Formula; System; Functional; Remark; Stable charge with the Fermi level at the VBM of amorphous ZrO2 [e]; Stable charge with the Fermi level at the CBM of amorphous ZrO2 [e]
V_O defect in the interface region of a-ZrO2 on a-Al2O3; distance to interface 1 = 0.0 Å, in a-Al2O3, nearest neighbors 2 × Al, 1 × Zr; DFT-HSE06; "one site in one model; shallow levels aren't counted; a lower structure may be missing"; 2; 0.00